InxGa1−xP (x = 0.25)/AlAs heterojunction on In0.125Al0.875As(001) / HSE06 + spin-orbit coupling / electron barrier from the first layer into the second -0.0477 eV / hole barrier from the first layer into the second 0.233 eV / theoretical first layer's gap 1.73 eV / theoretical second layer's gap 1.91 eV
BaZrxSn1−xO3 (x = 0.5)/LaScO3 heterojunction on BaZr0.5Sn0.5O3(001) / a dielectric-dependent hybrid + spin-orbit coupling (remark: this method failed a lab check: barrier for electrons) / electron barrier from the first layer into the second -0.0213 eV
ZnxCd1−xS (x = 0.1875)/AlxGa1−xAs (x = 0.1875) heterojunction on Al0.1875Ga0.8125As(110) / HSE06 + spin-orbit coupling (remark: this method failed a lab check: barrier for electrons) / electron barrier from the first layer into the second 0.653 eV
Si0.875Sn0.125/Si0.375Ge0.625 on Si(001) / HSE06 + spin-orbit coupling / electron barrier from the first layer into the second 0.258 eV / hole barrier from the first layer into the second -0.165 eV / theoretical first layer's gap 0.600 eV / theoretical second layer's gap 0.693 eV
Si1−xSnx (x = 0.03125)/Si1−xGex (x = 0.375) heterojunction on Si(001) / HSE06 + spin-orbit coupling / electron barrier from the first layer into the second 0.138 eV / hole barrier from the first layer into the second -0.252 eV / theoretical first layer's gap 0.971 eV / theoretical second layer's gap 0.856 eV
InxAl1−xAs (x = 0.25)/In0.1875Al0.3125Ga0.5As0.4375P0.5625 heterojunction on In0.25Al0.75As(001) / HSE06 + spin-orbit coupling / electron barrier from the first layer into the second -0.0879 eV / hole barrier from the first layer into the second -0.110 eV / theoretical first layer's gap 1.93 eV / theoretical second layer's gap 1.73 eV
InAs0.3125P0.6875/In0.375Ga0.625As on InP(110) / HSE06 + spin-orbit coupling / electron barrier from the first layer into the second -0.212 eV / hole barrier from the first layer into the second -0.256 eV / theoretical first layer's gap 1.04 eV / theoretical second layer's gap 0.575 eV
β-Al0.25In0.5Ga1.25O3/β-Al1.25In0.5Ga0.25O3 heterojunction on β-Ga2O3(010) / a dielectric-dependent hybrid + spin-orbit coupling / electron barrier from the first layer into the second 0.718 eV / theoretical first layer's gap 4.58 eV / theoretical second layer's gap 5.59 eV